1. hexagonal GeO$_{2}$, interstitial potassium atom, in the lowest-energy configuration along its migration path: DFT-PBEsol (remark: not checked against measurements) lowest principal value of the elastic dipole (positive if it expands the crystal) (charge +1, Fermi level at the valence band top) 2.1 eV, middle principal value of the elastic dipole (positive if it expands the crystal) (charge +1, Fermi level at the valence band top) 5.2 eV, highest principal value of the elastic dipole (positive if it expands the crystal) (charge +1, Fermi level at the valence band top) 13.7 eV
2. rutile O$_{2}$Sn [P4$_{2}$/mnm, No. 136], tantalum at the tin position complexed with gallium at the tin position, ground-state configuration in each charge state: hybrid DFT (HSE06) (remark: the supercell may bias an open shell's anisotropy; not checked against measurements) lowest principal value of the elastic dipole (positive if it expands the crystal) (charge +1, Fermi level at the valence band top) -13.6 eV, middle principal value of the elastic dipole (positive if it expands the crystal) (charge +1, Fermi level at the valence band top) -9.5 eV, highest principal value of the elastic dipole (positive if it expands the crystal) (charge +1, Fermi level at the valence band top) 1.4 eV